When Ga8 Ni3 Y3 (100) (#71) (spin-unpolarized) is calculated with r²SCAN, the surface energy is 1.39 J/m². When As1 Be1 P1 Si1 (011) (#24) is calculated with r²SCAN, the surface energy is 1.15 J/m².